compound & space group & case & functional & remark & result \\
\hline
trigonal Sc$_3$In$_2$YN$_6$ & P$\bar{3}$m1 & - & PET-OMAD-S (machine-learned potential) & - & elastic stiffness constant C$_{44}$ 94.17 GPa; isotropic Poisson ratio (VRH) 0.242; longitudinal sound velocity v$_l$ (polycrystalline) 7.267 km s⁻¹; transverse sound velocity v$_t$ of the polycrystalline aggregate 4.239 km s⁻¹; Debye temperature from elastic wave velocities 609.4 K \\
orthorhombic In$_2$Al$_3$As$_2$Sb$_3$ & Imm2 & - & M06 & - & calculated direct gap E$_g$,dir 1.539 eV \\
NbNi2Cu & I4/mmm & - & HSE & - & DOS within ~0.2 eV of E$_F$ 0.521 states/eV per atom; average electron speed at the Fermi level 2.128 10⁵ m/s \\
trigonal Sn$_2$TeSe$_6$ & P$\bar{3}$1m & - & HSE06+D3(BJ) & - & direction-averaged hole mass m$_h$ (harmonic mean) 0.401 mₑ; G$_{Hill}$ 20.57 GPa; E$_{VRH}$ 52.21 GPa; elastic stiffness constant C$_{11}$ 99.60 GPa; elastic stiffness constant C$_{12}$ 36.06 GPa; elastic stiffness constant C$_{13}$ 18.02 GPa \\
tetragonal MoPt$_2$Ni & P4/mmm & - & r²SCAN & doubtful: differences from other cells or methods may come from unequal k-meshes, smearings or other settings; without LO-TO splitting & highest Γ-point phonon frequency 245 cm^-1 \\
rhombohedral Be$_2$Zn$_3$S$_2$Se$_3$ & R3m & - & PET-OMAD-S (machine-learned potential) & - & elastic stiffness constant C$_{44}$ 31.87 GPa; isotropic Poisson ratio (VRH) 0.288; longitudinal sound velocity v$_l$ (polycrystalline) 5.161 km s⁻¹; transverse sound velocity v$_t$ of the polycrystalline aggregate 2.817 km s⁻¹; Debye temperature from elastic wave velocities 350.7 K \\
orthorhombic Bi$_2$SnO$_5$ & Cmc2$_1$ & - & HSE & - & formation energy per atom -1.2 eV atom⁻¹ \\
rhombohedral Cs$_2$RbMg$_3$H$_9$ & R$\bar{3}$m & -1% axial strain in the [11$\bar{2}$0] direction & GGA-PBEsol & - & mean atomic volume 15 Å3/atom \\
orthorhombic In$_2$S$_2$Te & Immm & - & optB88-vdW & - & min. optical phonon freq. at Γ (imag. as negative) -44.41 cm^-1 \\
trigonal TiMoSi$_2$C$_4$ & P3m1 & pressurized to 4 GPa & HSE & - & min. optical phonon freq. at Γ (imag. as negative) 106.8 cm^-1 \\
tetragonal Rb$_2$Mg$_2$PAs & P4mm & - & PET-OMAD-S (machine-learned potential) & - & elastic stiffness constant C$_{44}$ 12.40 GPa; isotropic Poisson ratio (VRH) 0.225; longitudinal sound velocity v$_l$ (polycrystalline) 3.851 km s⁻¹; transverse sound velocity v$_t$ of the polycrystalline aggregate 2.293 km s⁻¹; Debye temperature from elastic wave velocities 251.5 K \\
MgSc2Se & R-3m & - & HSE & - & Debye temperature from elastic wave velocities 337.8 K \\
rhombohedral Sc$_2$In$_2$Ga$_3$N$_7$ & R3m & - & PET-OMat-S (machine-learned potential) & - & min. optical phonon freq. at Γ (imag. as negative) -101.7 cm^-1 \\
rhombohedral In$_5$Ga$_2$P$_5$As$_2$ & R3m & pressurized to 2 GPa & HSE & - & volumetric change -2.682 % \\
monoclinic Mg$_3$NCl$_2$I & Pm & - & DFT-LDA & - & formation energy per atom -1.3 eV atom⁻¹ \\
hexagonal TiO$_3$ & P6$_3$/mmc & - & GGA-PBEsol & - & DOS within ~0.2 eV of E$_F$ 0.267 states/eV per atom \\
cubic Cs$_2$NaInH$_6$ & Fm$\bar{3}$m & - & DFT-LDA & without LO-TO splitting & highest Γ-point phonon frequency 1358 cm^-1 \\
orthorhombic Nb$_5$Mo & Cmmm & - & HSE & - & min. optical phonon freq. at Γ (imag. as negative) 117.5 cm^-1 \\
tetragonal Na$_2$SeO$_4$ & I$\bar{4}$2m & lattice parameters set to Na$_2$TeO$_4$ values & r2SCAN0+SOC & - & calculated direct gap E$_g$,dir 6.937 eV \\
Sn2SiGeSe8 & P-1 & - & r2SCAN+rVV10 & - & calculated energy gap 0.3 eV \\
ZrTi2InC & P4/mmm & - & N12 & without LO-TO splitting & highest Γ-point phonon frequency 648 cm^-1 \\
rhombohedral MgSc$_2$Se$_4$ & R$\bar{3}$m & - & HSE06+D3 & - & mean atomic volume 28 Å3/atom \\
rhombohedral Ga$_5$NAs$_4$ & R3m & - & HSE & - & calculated energy gap 0.0 eV \\
CaCdSn3O8 & Cm & - & r²SCAN & - & average Cd-site bond length (6 nearest neighbors) 2.379 Å \\